Simulation summary

| Compound | Space group | Case | Functional | Surface energy [J/m2] |
|---|---|---|---|---|
| delafossite ScCuO2 | R-3m | (11-20) surface, 9.6 Å film | r²SCAN | 1.19 |
| IrV8(100) surface | I4/mmm | 17.8 Å thick film | r²SCAN | 3.12 |